With r²SCAN, we obtain for an interface-adjacent O vacancy for o-HfO2(100) on a-SiO2 (0.3 Å into the orthorhombic HfO2 from interface 2, at a site bonded to 2 Hf + 1 Si) (remark: one site in one model; the defect moves or rebonds away from this site; not converged with the cell's size; the same calculation in HSE06 missed its lab check) a trap level E_t(+2/0) referenced to E_V of orthorhombic HfO2 of 3.00 eV.